Computed values

Task: estimate the r2SCAN+rVV10//rev-vdW-DF2 result for COOH(ads) on (CH3)3CN-precovered Mo(110) with a (CH3)3CN areal density of 2.9 × 10^14 cm⁻² (surface cell area 1.75 nm²) (remark: the same calculation in rev-vdW-DF2 missed its lab check on clean surfaces; the clean surface's cell may differ in width).
Answer: adsorption energy relative to that on the clean surface (positive = destabilized) 0.19 eV

Task: estimate the G0W0@ωB97X-D3(BJ)//ωB97X-D3(BJ) result for gaseous AsOI2 (name: diiodooxoarsenic) (remark: not checked against measurements).
Answer: electron binding energy of occupied level 19, numbered downward from the highest with degenerate levels taken together 29.2 eV and electron binding energy of occupied level 20, numbered downward from the highest with degenerate levels taken together 30.1 eV

Q: What does r2SCAN give for a Hf atom (bonded to 4 O at 2.01 to 2.10 Å, 1 H at 2.29 Å and 1 N at 2.43 Å; bonded to the added H; 2.5 Å into the monoclinic HfO2(001) from the electrode's outer plane) at interstitial H (1.8 Å into the monoclinic HfO2(001) from the electrode's outer plane) in a stack of monoclinic HfO2(001) sandwiched between TaN(001) electrodes (remark: one small model of the interface; the stack has a lower, rebuilt form)?
A: The ground-state net Bader charge on the hafnium atom is 2.65 e and the increase in electron population on the core-hole atom from states within about 1 eV of the Fermi energy is 0.70.

Task: estimate the harmonic transition-state theory on rev-vdW-DF2 result for the surface step SiH2N(C(CH3)(NCH3))(CH3)* → Me-amd* + SiH2* on the Ni/Si-terminated NiSi(010) surface (axes b < a < c) (Me-amd: N,N'-dimethylacetamidinate) (remark: this method missed its lab check on barriers).
Answer: log10(kf/s⁻¹) at 200 °C 8.9, log10(kf/s⁻¹) at 300 °C 9.7, log10(kf/s⁻¹) at 400 °C 10.2 and log10 of the reverse rate constant in s⁻¹ at 300 °C, per site at unit coverages 2.6

Task: estimate the HSE06 ΔSCF on r2SCAN+rVV10 geometries result for a Cl atom (bonded to Ta; one of 5 alike) of intact adsorbed TaCl5 on NH2/H-terminated Si(100)-(2×1) (one of each per dimer, all NH2 on the same side of the dimer row) (adsorbate coverage of 0.85 per nm²) (remark: not checked against measurements; less sure, as electrons probably drifted into a level that the hole pulls down).
Answer: core-level Cl 2p3/2 binding-energy shift relative to Cl bonded to Ta in gaseous TaCl5, a mean over 5 such atoms -2.55 eV

Q: What does r2SCAN+rVV10 give for the reaction Ti-O + HCl → Ti-Cl + H-O of one molecule with one Ti-O bond in TiO2 (amorphous) (at one 2.08 Å bond picked for a low transition state and for a low product, with the attacked Ti bonded to 5 O, and the leaving O to 2 Ti at an angle of 143° to the bond, in the product) (remark: a learned potential made the glass; other bonds change too; the molecule falls apart with no barrier; the attacked bond doesn't fully break)?
A: The Bader charge on the attacked Ti atom is 2.31 e, the Bader charge of the leaving oxygen is -1.24 e, the AIM charge on the chlorine atom from the reactant molecule is -0.65 e and the transferred-H Bader charge is 0.66 e.

Q: What does DD-RSH-CAM give for Pd on Hf's site in HfZrO4 in Cmmm?
A: The r_min(Pd–O), charge state q = 0 is 2.02 Å, the distance of the Pd atom from the lattice site, charge 0 is 0.00 Å, the r_min(Pd–O), charge state q = -1 is 2.03 Å, the distance of the Pd atom from the lattice site, charge -1 is 0.00 Å, the r_min(Pd–O), charge state q = -2 is 2.19 Å and the distance of the Pd atom from the lattice site, charge -2 is 0.00 Å.

Q: What does HSE06 give for substitutional titanium on the magnesium site complexed with a hydrogen interstitial in periclase (MgO) (charge 0, spin 1/2, about Cs symmetry, nucleus: O with 5 Mg at 2.00 to 2.25 Å, 1 H at 2.01 Å and 1 Ti at 2.18 Å, 2.18 Å from the atom with the most spin)?
A: The ¹⁷O isotropic hyperfine coupling constant is 4.66 MHz, the electron–nuclear dipolar coupling constant T for ¹⁷O (A∥ = A_iso + 2T) is -4.77 MHz, the N↑ − N↓ in the atom's Voronoi cell is 0.023 electrons, the Ns↑ − Ns↓ in the atom's PAW sphere is -0.001 electrons and the spin-up minus spin-down p occupation in the atom's PAW sphere is 0.007 electrons.